Computed values

tetragonal Al₂VHf [P4/mmm] by r2SCAN+SOC → E_f -0.27 eV per atom
tetragonal ordered Cd₀.₂₅Hg₀.₂₅Zn₀.₅S [P4̄2m], under +3.6% shear between [110] and [001] by HSE → mean nearest-neighbour (NN) spacing 2.405 Å, minimum distance from S to its nearest neighbors 2.358 Å, longest S–X distance (X = first-shell neighbor) 2.549 Å
cubic Zr₃MgN [Pm3̄m] by DFT-LDA → cell volume per atom 17.6 Å3/atom
tetragonal Cu₂SrTe₂ [I4/mmm], [100] axis strained uniaxially by -1.2% by rev-vdW-DF2 → ΔE vs. the undeformed cell 1.012 meV/atom, σ (uniaxial, tension positive) -1.067 GPa